Formula & Symmetry & System & Functional & Remark & Defect formation energy [eV] & expt. \\
\hline
Ga$_{4}$NP$_{3}$ & P$\bar{4}$m2 & neutral P-site vacancy (site 1 of 2), 32-atom cell, μ$_{i}$ = μ$_{i}$(pure element) & PET-OMat-S (machine-learned potential) & - & 2.7 & - \\
GeS (germanium(II) sulfide) & - & neutral S-site vacancy in a sheet, supercell size: 32 atoms, chemical potential limit: Ge-rich & DFT (PBEsol) & doubtful: it includes the strain energy of another functional's geometry & 1.8 & - \\
NiPS$_{3}$ (nickel thiophosphate) & C2/m & neutral S-on-Ni antisite defect, 30-atom cell, μ$_{i}$ = μ$_{i}$(pure element) & r²SCAN+rVV10 & - & 3.6 & - \\
TaMoN$_{2}$ & P3 & neutral Mo-site vacancy (site 2 of 3), 36-atom cell, μ$_{i}$ = μ$_{i}$(pure element) & DFT (PBEsol) & - & -0.6 & - \\
RuAl2 & I4/mmm & neutral Al vacancy, 27-atom cell, Al-rich & SevenNet-l3i5 (machine-learned potential) & - & 1.6 & - \\
ThSc$_{3}$As$_{4}$ & Pm$\bar{3}$m & neutral Th-site vacancy, 32-atom cell, μ$_{i}$ = μ$_{i}$(pure element) & DFT (r2SCAN) & - & 4.1 & - \\
Ru$_{4}$Pb$_{4}$O$_{13}$ & I$\bar{4}$m2 & neutral Pb-site vacancy, 42-atom cell, μ$_{i}$ = μ$_{i}$(pure element) & DFT (PBE) & doubtful: it includes the strain energy of another functional's geometry & 1.7 & - \\
La2PtZnGe2 & P-6m2 & neutral Pt vacancy, 24-atom cell, from the pure elements & AM05 & doubtful: it includes the strain energy of another functional's geometry & 2.1 & - \\
GeSi$_{2}$ & P$\bar{1}$ & neutral Si-site vacancy (site 3 of 4), supercell size: 24 atoms, chemical potential limit: Ge-rich & optB86b-vdW & doubtful: it includes the strain energy of another functional's geometry & 2.2 & - \\
vacancy-ordered double perovskite cesium hexaiodoplatinate & - & neutral Cs-site vacancy, 36-atom cell, μ$_{i}$ = μ$_{i}$(pure element) & MACE-MPA-0 (machine-learned potential) & - & 3.4 & - \\
Al$_{2}$NP & R3m & neutral N self-interstitial, 28-atom supercell, -1.5% in-plane biaxial strain, (0001)-oriented in the ordered crystal's frame, pure-element reservoirs & DFT (PBE) & doubtful: it includes the strain energy of another functional's geometry & 0.2 & - \\
W$_{2}$Mo$_{2}$SSe$_{7}$ & Pm & neutral Mo-site vacancy (next to 6 Se), 24-atom cell, μ$_{i}$ = μ$_{i}$(pure element) & rev-vdW-DF2 & - & 4.8 & - \\
Ga$_{3}$Al$_{3}$As$_{5}$Sb & P3m1 & neutral Ga-site vacancy (site 3 of 3), 36-atom cell, μ$_{i}$ = μ$_{i}$(pure element) & MACE-MPA-0+D3(BJ) (machine-learned potential) & - & 3.2 & - \\
Fe (elemental iron) & I4/mmm & neutral lattice vacancy, 32-atom cell, μ$_{i}$ = μ$_{i}$(pure element) & MEAM (force field) & - & 1.9 & Fe (Im-3m): vacancy formation energy 154 kJ/mol, or 1.6 eV \\
GaAl$_{6}$PAs$_{6}$ & P1 & neutral P-on-As antisite defect (site 6 of 6), 28-atom cell, μ$_{i}$ = μ$_{i}$(pure element) & WC & doubtful: it includes the strain energy of another functional's geometry & -0.2 & - \\
alpha-LiSiNO & - & neutral Li-on-Si antisite defect, 32-atom cell, μ$_{i}$ = μ$_{i}$(pure element) & DFT (PBE) & - & 8.5 & - \\
TiNbC & P3m1 & neutral N in an interstitial position, 27-atom cell, μ$_{i}$ = μ$_{i}$(pure element) & DFT (PBEsol) & - & -3.9 & - \\
Pt (platinum) & - & neutral lattice vacancy, 27-atom cell, μ$_{i}$ = μ$_{i}$(pure element) & DFT (LDA) & doubtful: it includes the strain energy of another functional's geometry & 1.3 & Pt (Fm-3m): vacancy formation energy 34.3 kcal/mol \\
SnPbSe$_{2}$ & P4/mmm & neutral Pb-on-Se antisite defect (next to 4 Pb and 2 Sn), 32-atom cell, μ$_{i}$ = μ$_{i}$(pure element) & DFT (PBEsol) & - & 2.4 & - \\
AuCuSnBi & P3m1 & neutral Au vacancy, 36-atom cell, from the pure elements & SevenNet-l3i5 (machine-learned potential) & - & 0.7 & - \\
Ir$_{3}$Te$_{4}$Se$_{4}$ & P$\bar{1}$ & neutral Se self-interstitial, 33-atom cell, μ$_{i}$ = μ$_{i}$(pure element) & DFT (PBEsol) & - & 2.6 & - \\
Sn$_{3}$SiS$_{8}$ & - & neutral Si-on-Sn antisite defect (site 1 of 2) in a sheet, 24-atom cell, μ$_{i}$ = μ$_{i}$(pure element) & DFT (PBEsol) & - & -0.4 & - \\
cubic diamond (carbon) & - & neutral lattice vacancy, 54-atom cell, μ$_{i}$ = μ$_{i}$(pure element) & PW91 & doubtful: it includes the strain energy of another functional's geometry & 6.0 & C (graphite, P63/mmc): vacancy formation energy 7 eV (for C) \\
Hf2Zr3Pb & P-6m2 & neutral Pb vacancy, 24-atom cell, from the pure elements & DFT (PBE) & doubtful: it includes the strain energy of another functional's geometry & 1.1 & - \\
Cs2CuF6 & Fm-3m & neutral N interstitial, 36-atom cell, from the pure elements & SCAN & doubtful: it includes the strain energy of another functional's geometry & 0.9 & - \\
GeSnSSe & R3m & neutral Se-site vacancy, 28-atom cell, μ$_{i}$ = μ$_{i}$(pure element) & DFT (r2SCAN) & doubtful: it relaxed to a cell whose proportions differ from the given one's by over 8% & 2.5 & - \\
WMoS$_{3}$Se & P3m1 & neutral Mo-on-W antisite defect, 24-atom cell, μ$_{i}$ = μ$_{i}$(pure element) & PBE+D3(BJ) & - & -0.2 & - \\
WMoS$_{2}$Se$_{2}$ & P$\bar{6}$m2 & neutral Se self-interstitial, 24-atom cell, μ$_{i}$ = μ$_{i}$(pure element) & DFT (LDA) & - & 4.2 & - \\
WMoAl10 & P312 & neutral Al vacancy (site 3 of 5), 36-atom cell, from the pure elements & DFT (PBE) & - & 1.9 & - \\
rhombohedral perovskite BiAlO$_{3}$ & - & neutral O-site vacancy, 40-atom cell, μ$_{i}$ = μ$_{i}$(pure element) & DFT (LDA) & doubtful: it includes the strain energy of another functional's geometry & 5.0 & - \\
Ge2Si5 & P1 & neutral Si vacancy (site 4 of 10), 28-atom cell, Si-rich & DFT (LDA) & doubtful: it includes the strain energy of another functional's geometry & 2.9 & - \\
SnSiO$_{4}$ & Cmmm & neutral O-site vacancy (next to 1 Si and 2 Sn), +1.5% biaxial strain in the (001) plane ({001} in the parent tetragonal cell), 24-atom supercell, referenced to the pure elements & DFT (LDA) & doubtful: it includes the strain energy of another functional's geometry & 4.0 & - \\